We ran HSE06 on KRb3Ge2I8 in Amm2 and found that its energy of formation is -1.12 eV per atom.

When W3NbMo2Pt2 in I212121 is calculated with PET-OMAD-S (machine-learned potential), the energy of formation is -0.07 eV per atom.

We ran LAK on monazite-type SrSeO₄ (remark: doubtful: it includes the strain energy of another functional's geometry) and found that its energy of formation is -1.93 eV per atom. Experiment gives it a formation enthalpy of -1143 kJ/mol, or -1.974 eV/atom (298 K).

When MgCuAs in P3m1 is calculated with HSE06 (remark: doubtful: it includes the strain energy of another functional's geometry), the energy of formation is -0.42 eV per atom.

We ran MACE-MPA-0 (machine-learned potential) on Hf₄N₅ in I4/m, No. 87 and found that its energy of formation is -1.79 eV per atom.

We ran r2SCAN on ZrTi₃B₂ in Cm, No. 8 and found that its energy of formation is -0.51 eV per atom.

When Li₅CaZn₅Sn in Cm, No. 8 is calculated with AM05, the energy of formation is -0.09 eV per atom.

We ran SevenNet-l3i5 (machine-learned potential) on Ba4LaO5 in I4 and found that its energy of formation is -2.61 eV per atom.

When Ru₂Co₃Ni in P3m1, No. 156 is calculated with PET-OMat-S (machine-learned potential), the energy of formation is 0.10 eV per atom.

We ran PBEsol on Co2PtPdSi2 in P4mm and found that its energy of formation is -0.61 eV per atom.

When Ti2AgCu3 in P3m1 is calculated with PBEsol, the energy of formation is 0.11 eV per atom.

When MgIrGe in P6̄2m, No. 189 is calculated with BLYP (remark: doubtful: it includes the strain energy of another functional's geometry), the energy of formation is -0.35 eV per atom.

We ran PET-OMat-S (machine-learned potential) on Ti₃Ni₄Si₄ in Immm, No. 71 and found that its energy of formation is -0.76 eV per atom.

When Hf₂Nb₂CN₃ in P2/m, No. 10 is calculated with HSE06 (remark: doubtful: it includes the strain energy of another functional's geometry), the energy of formation is -1.24 eV per atom.

We ran PBEsol on Co₄Zn in I4/m, No. 87 and found that its energy of formation is 0.03 eV per atom.

When Sc₄NS in C2/m, No. 12 is calculated with LDA (remark: doubtful: it includes the strain energy of another functional's geometry), the energy of formation is -1.49 eV per atom.

We ran rVV10 on Sr₃CaS₂Cl₄ in Pm, No. 6 and found that its energy of formation is -2.53 eV per atom.

When VMnRuCo in F4̄3m, No. 216 is calculated with r²SCAN+rVV10, the energy of formation is -0.24 eV per atom.

When Ru₂Co₃ in Immm, No. 71 is calculated with HSE06 (remark: doubtful: it includes the strain energy of another functional's geometry), the energy of formation is 0.02 eV per atom.

We ran PBEsol on CoPt₅ in Cmmm, No. 65 and found that its energy of formation is -0.04 eV per atom.

When CaPd₂NiGa₄ in R3̄m, No. 166 is calculated with N12 (remark: doubtful: it includes the strain energy of another functional's geometry), the energy of formation is -0.58 eV per atom.

We ran PET-MAD-S 1.6+D3(BJ) (machine-learned potential) on ZrSn₂S₄Se₂ in C2/m, No. 12 and found that its energy of formation is -0.95 eV per atom.

We ran vdW-DF3-opt2 on W7Ag in Cmmm (remark: doubtful: it includes the strain energy of another functional's geometry) and found that its energy of formation is 0.15 eV per atom.

When Ru₉Zn₇Sb₈ in Fm3̄m, No. 225 is calculated with HSE06, the energy of formation is -0.31 eV per atom.